Computed values

ZB InP, substitutional Bi on the In site, most stable geometry for each charge state | HSE | ΔE^f (q = +1, E_F = E_v, hydrostatic, ΔV/V_0 = -1.5%): 86 meV | ΔE^f (q = +1, E_F = E_v, hydrostatic, ΔV/V_0 = +1.5%): -82 meV | formation energy at -2% (001) biaxial strain relative to the unstrained crystal, charge state +1, Fermi level at the valence band maximum: 173 meV | formation energy at +2% (001) biaxial strain relative to the unstrained crystal, charge state +1, Fermi level at the valence band maximum: 18 meV | strain-induced shift in formation energy for charge state q = +1 with E_F at the valence band maximum, uniaxial stress along [110], ε = -1%: 75 meV | strain-induced shift in formation energy for charge state q = +1 with E_F at the valence band maximum, uniaxial stress along [110], ε = +1%: 4 meV
wurtzite AlN in P63mc, Ca on Al's site next to Ca on Al's site, in its lowest form at each charge | HSE (remark: the spin is unsure; not checked against measurements) | ΔE^f (q = +1, E_F = E_v, hydrostatic, ΔV/V_0 = -1.5%): 482 meV | ΔE^f (q = +1, E_F = E_v, hydrostatic, ΔV/V_0 = +1.5%): -475 meV | formation energy at -2% (001) biaxial strain relative to the unstrained crystal, charge state +1, Fermi level at the valence band maximum: 943 meV | formation energy at +2% (001) biaxial strain relative to the unstrained crystal, charge state +1, Fermi level at the valence band maximum: -1013 meV | formation enthalpy change of the defect in charge state +1 with uniaxial loading along [100] to -1% strain, preferred orientation, Fermi energy at the valence-band edge: 146 meV | formation enthalpy change of the defect in charge state +1 with uniaxial loading along [100] to +1% strain, preferred orientation, Fermi energy at the valence-band edge: -193 meV
diamond-cubic Ge, substitutional Rh, most stable geometry for each charge state | HSE | ΔE^f (q = +1, E_F = E_v, hydrostatic, ΔV/V_0 = -1.5%): -28 meV | ΔE^f (q = +1, E_F = E_v, hydrostatic, ΔV/V_0 = +1.5%): 28 meV | ΔE_f at -2% biaxial strain in the (001) plane, lowest-energy defect orientation, q = +1, E_F = E_VBM: 29 meV | ΔE_f at +2% biaxial strain in the (001) plane, lowest-energy defect orientation, q = +1, E_F = E_VBM: 205 meV | formation enthalpy change of the defect in charge state +1 with uniaxial loading along [110] to -1% strain, preferred orientation, Fermi energy at the valence-band edge: 54 meV | formation enthalpy change of the defect in charge state +1 with uniaxial loading along [110] to +1% strain, preferred orientation, Fermi energy at the valence-band edge: 53 meV
monoclinic HfO2 in P2_1/c, No. 14, substitutional Nb on the Hf site adjacent to substitutional C on the O site, most stable geometry for each charge state | HSE (remark: the supercell may bias an open shell's anisotropy; not checked against measurements) | ΔE^f (q = +2, E_F = E_v, hydrostatic, ΔV/V_0 = -1.5%): 6 meV | ΔE^f (q = +2, E_F = E_v, hydrostatic, ΔV/V_0 = +1.5%): -26 meV | formation energy at -2% (001) biaxial strain relative to the unstrained crystal, charge state +2, Fermi level at the valence band maximum: -150 meV | formation energy at +2% (001) biaxial strain relative to the unstrained crystal, charge state +2, Fermi level at the valence band maximum: -7 meV | strain-induced shift in formation energy for charge state q = +2 with E_F at the valence band maximum, uniaxial stress along [100], ε = -1%: -45 meV | strain-induced shift in formation energy for charge state q = +2 with E_F at the valence band maximum, uniaxial stress along [100], ε = +1%: 40 meV
A-La2O3, substitutional Ge on the La site adjacent to substitutional F on the O site, most stable geometry for each charge state | HSE (remark: not checked against measurements) | change in defect formation energy at -1.5% volumetric strain under hydrostatic deformation, charge state 0: 50 meV | change in defect formation energy at +1.5% volumetric strain under hydrostatic deformation, charge state 0: -67 meV | ΔE_form (-2% biaxial strain, (001) plane, q = 0): -95 meV | ΔE_form (+2% biaxial strain, (001) plane, q = 0): -44 meV | change in defect formation energy at -1% strain under uniaxial stress along [100] for charge state 0, most favorable orientation: -20 meV | change in defect formation energy at +1% strain under uniaxial stress along [100] for charge state 0, most favorable orientation: -16 meV
rutile GeO2, substitutional N on the O site adjacent to substitutional As on the Ge site, most stable geometry for each charge state | HSE (remark: not checked against measurements) | change in defect formation energy at -1.5% volumetric strain under hydrostatic deformation, charge state 0: 14 meV | change in defect formation energy at +1.5% volumetric strain under hydrostatic deformation, charge state 0: -16 meV | ΔE_form (-2% biaxial strain, (001) plane, q = 0): 34 meV | ΔE_form (+2% biaxial strain, (001) plane, q = 0): -60 meV | formation energy change ΔE_form of the defect in charge state 0 (uniaxial stress ∥ [100], -1% strain): 6 meV | formation energy change ΔE_form of the defect in charge state 0 (uniaxial stress ∥ [100], +1% strain): -6 meV
wurtzite GaN in P63mc, Fe on Ga's site next to interstitial Be, in its lowest form at each charge | HSE (remark: not checked against measurements) | ΔE^f (q = +1, E_F = E_v, hydrostatic, ΔV/V_0 = -1.5%): 134 meV | ΔE^f (q = +1, E_F = E_v, hydrostatic, ΔV/V_0 = +1.5%): -131 meV | formation energy at -2% (001) biaxial strain relative to the unstrained crystal, charge state +1, Fermi level at the valence band maximum: 179 meV | formation energy at +2% (001) biaxial strain relative to the unstrained crystal, charge state +1, Fermi level at the valence band maximum: -61 meV | formation enthalpy change of the defect in charge state +1 with uniaxial loading along [100] to -1% strain, preferred orientation, Fermi energy at the valence-band edge: 66 meV | formation enthalpy change of the defect in charge state +1 with uniaxial loading along [100] to +1% strain, preferred orientation, Fermi energy at the valence-band edge: 2 meV
monoclinic ZrO2 in P2_1/c, No. 14, substitutional Ta on the Zr site adjacent to substitutional Si on the Zr site, most stable geometry for each charge state | HSE (remark: not checked against measurements) | ΔE^f (q = -1, E_F = E_v, hydrostatic, ΔV/V_0 = -1.5%): 71 meV | ΔE^f (q = -1, E_F = E_v, hydrostatic, ΔV/V_0 = +1.5%): -49 meV | formation energy at -2% (001) biaxial strain relative to the unstrained crystal, charge state -1, Fermi level at the valence band maximum: -142 meV | formation energy at +2% (001) biaxial strain relative to the unstrained crystal, charge state -1, Fermi level at the valence band maximum: -31 meV | strain-induced shift in formation energy for charge state q = -1 with E_F at the valence band maximum, uniaxial stress along [100], ε = -1%: 100 meV | strain-induced shift in formation energy for charge state q = -1 with E_F at the valence band maximum, uniaxial stress along [100], ε = +1%: -99 meV
ZB GaAs, Li at an interstitial site adjacent to substitutional Si on the As site, most stable geometry for each charge state | HSE | change in defect formation energy at -1.5% volumetric strain under hydrostatic deformation, charge state 0: 42 meV | change in defect formation energy at +1.5% volumetric strain under hydrostatic deformation, charge state 0: -41 meV | ΔE_f at -2% biaxial strain in the (001) plane, lowest-energy defect orientation, q = 0: 70 meV | ΔE_f at +2% biaxial strain in the (001) plane, lowest-energy defect orientation, q = 0: -58 meV | change in defect formation energy at -1% strain under uniaxial stress along [110] for charge state 0, most favorable orientation: 14 meV | change in defect formation energy at +1% strain under uniaxial stress along [110] for charge state 0, most favorable orientation: -17 meV
hafnon (HfSiO4), substitutional Ti on the Hf site adjacent to substitutional F on the O site, most stable geometry for each charge state | HSE (remark: not checked against measurements) | ΔE^f (q = +1, E_F = E_v, hydrostatic, ΔV/V_0 = -1.5%): -127 meV | ΔE^f (q = +1, E_F = E_v, hydrostatic, ΔV/V_0 = +1.5%): 115 meV | formation energy at -2% (001) biaxial strain relative to the unstrained crystal, charge state +1, Fermi level at the valence band maximum: -345 meV | formation energy at +2% (001) biaxial strain relative to the unstrained crystal, charge state +1, Fermi level at the valence band maximum: 241 meV | formation enthalpy change of the defect in charge state +1 with uniaxial loading along [100] to -1% strain, preferred orientation, Fermi energy at the valence-band edge: -107 meV | formation enthalpy change of the defect in charge state +1 with uniaxial loading along [100] to +1% strain, preferred orientation, Fermi energy at the valence-band edge: 31 meV
diamond cubic Si in Fd-3m, Au on Si's site next to Se on Si's site, in its lowest form at each charge | HSE | change in defect formation energy at -1.5% volumetric strain under hydrostatic deformation, charge state 0: 76 meV | change in defect formation energy at +1.5% volumetric strain under hydrostatic deformation, charge state 0: -77 meV | ΔE_f at -2% biaxial strain in the (001) plane, lowest-energy defect orientation, q = 0: 19 meV | ΔE_f at +2% biaxial strain in the (001) plane, lowest-energy defect orientation, q = 0: -238 meV | change in defect formation energy at -1% strain under uniaxial stress along [110] for charge state 0, most favorable orientation: -30 meV | change in defect formation energy at +1% strain under uniaxial stress along [110] for charge state 0, most favorable orientation: -74 meV
beta-Si3N4, substitutional Mg on the Si site adjacent to substitutional Mg on the Si site, most stable geometry for each charge state | HSE (remark: the pair may not be bound; the supercell may bias an open shell's anisotropy; not checked against measurements) | ΔE^f (q = -3, E_F = E_v, hydrostatic, ΔV/V_0 = -1.5%): 486 meV | ΔE^f (q = -3, E_F = E_v, hydrostatic, ΔV/V_0 = +1.5%): -490 meV | formation energy at -2% (001) biaxial strain relative to the unstrained crystal, charge state -3, Fermi level at the valence band maximum: 820 meV | formation energy at +2% (001) biaxial strain relative to the unstrained crystal, charge state -3, Fermi level at the valence band maximum: -970 meV | formation enthalpy change of the defect in charge state -3 with uniaxial loading along [100] to -1% strain, preferred orientation, Fermi energy at the valence-band edge: 74 meV | formation enthalpy change of the defect in charge state -3 with uniaxial loading along [100] to +1% strain, preferred orientation, Fermi energy at the valence-band edge: -211 meV
B1 MgO, substitutional Ti on the Mg site adjacent to substitutional N on the O site, most stable geometry for each charge state | HSE (remark: the supercell may bias an open shell's anisotropy; not checked against measurements) | ΔE^f (q = -1, E_F = E_v, hydrostatic, ΔV/V_0 = -1.5%): 128 meV | ΔE^f (q = -1, E_F = E_v, hydrostatic, ΔV/V_0 = +1.5%): -124 meV | ΔE_f at -2% biaxial strain in the (001) plane, lowest-energy defect orientation, q = -1, E_F = E_VBM: 154 meV | ΔE_f at +2% biaxial strain in the (001) plane, lowest-energy defect orientation, q = -1, E_F = E_VBM: -270 meV | formation enthalpy change of the defect in charge state -1 with uniaxial loading along [110] to -1% strain, preferred orientation, Fermi energy at the valence-band edge: 13 meV | formation enthalpy change of the defect in charge state -1 with uniaxial loading along [110] to +1% strain, preferred orientation, Fermi energy at the valence-band edge: -107 meV
bixbyite In2O3 in Ia-3, Si on In's site next to Si on In's site, in its lowest form at each charge | HSE (remark: not checked against measurements) | ΔE^f (q = +2, E_F = E_v, hydrostatic, ΔV/V_0 = -1.5%): -290 meV | ΔE^f (q = +2, E_F = E_v, hydrostatic, ΔV/V_0 = +1.5%): 262 meV | ΔE_f at -2% biaxial strain in the (001) plane, lowest-energy defect orientation, q = +2, E_F = E_VBM: -569 meV | ΔE_f at +2% biaxial strain in the (001) plane, lowest-energy defect orientation, q = +2, E_F = E_VBM: 153 meV | formation enthalpy change of the defect in charge state +2 with uniaxial loading along [110] to -1% strain, preferred orientation, Fermi energy at the valence-band edge: -120 meV | formation enthalpy change of the defect in charge state +2 with uniaxial loading along [110] to +1% strain, preferred orientation, Fermi energy at the valence-band edge: -33 meV
zincblende CdTe, substitutional As on the Te site, most stable geometry for each charge state | HSE (remark: not checked against measurements) | ΔE^f (q = -1, E_F = E_v, hydrostatic, ΔV/V_0 = -1.5%): -60 meV | ΔE^f (q = -1, E_F = E_v, hydrostatic, ΔV/V_0 = +1.5%): 56 meV | formation energy at -2% (001) biaxial strain relative to the unstrained crystal, charge state -1, Fermi level at the valence band maximum: -111 meV | formation energy at +2% (001) biaxial strain relative to the unstrained crystal, charge state -1, Fermi level at the valence band maximum: -38 meV | strain-induced shift in formation energy for charge state q = -1 with E_F at the valence band maximum, uniaxial stress along [110], ε = -1%: -53 meV | strain-induced shift in formation energy for charge state q = -1 with E_F at the valence band maximum, uniaxial stress along [110], ε = +1%: -10 meV
c-BN, substitutional C on the N site adjacent to substitutional C on the N site, most stable geometry for each charge state | HSE (remark: not checked against measurements) | ΔE^f (q = -1, E_F = E_v, hydrostatic, ΔV/V_0 = -1.5%): 148 meV | ΔE^f (q = -1, E_F = E_v, hydrostatic, ΔV/V_0 = +1.5%): -147 meV | ΔE_f at -2% biaxial strain in the (001) plane, lowest-energy defect orientation, q = -1, E_F = E_VBM: 37 meV | ΔE_f at +2% biaxial strain in the (001) plane, lowest-energy defect orientation, q = -1, E_F = E_VBM: -569 meV | formation enthalpy change of the defect in charge state -1 with uniaxial loading along [110] to -1% strain, preferred orientation, Fermi energy at the valence-band edge: -70 meV | formation enthalpy change of the defect in charge state -1 with uniaxial loading along [110] to +1% strain, preferred orientation, Fermi energy at the valence-band edge: -144 meV